Computed values

Compound	Space group	Theory	Result
Cu3AsSe4	I-42m	r2SCAN+rVV10	bulk modulus B_0 72 GPa
Na₂GeTeO₆	P-31c, No. 163	HSE06+D3	theoretical band-gap energy 5.19 eV
Li₃SbS₄	Pmn2₁, No. 31	HSE06+D3	E_form -0.99 eV per atom
MnIr₃Al₄ intermetallic	Pmmm, No. 47	r2SCAN	current spin polarization (I_maj − I_min)/(I_maj + I_min) -6 %; minimum directional plasma frequency 3.30 eV; highest Drude plasma frequency along any direction 5.14 eV; ρλ product 16.5 10⁻¹⁶ Ω m²; (ρλ)_min (best transport axis) 11.3 10⁻¹⁶ Ω m²; ρλ along the worst axis 26.9 10⁻¹⁶ Ω m²